Simulation summary

## P-3m1 Sb2Te(0001) on F-43m ZnTe(111)B
r2SCAN+rVV10 with HSE06 band edges results
remark: this method failed a lab check: a barrier's change between two metals on one substrate
Schottky barrier Φn: 1.30 eV
Schottky barrier Φp: 0.73 eV

## ZrGe2/BeTe(001) interface
r2SCAN with HSE06 band edges results
remark: this method failed a lab check: a barrier's change between two contacts on one III–V crystal; this method failed a lab check: a barrier's change between two nitrides or other such compounds on Si or Ge
Schottky barrier Φn: 1.40 eV
Schottky barrier Φp: 1.00 eV